Calculations on IrVO5 [C2/c] with r2SCAN+DMFT at 600 K with no U on the anions yield a gap of the paramagnet in DMFT's optics of 0.0 eV.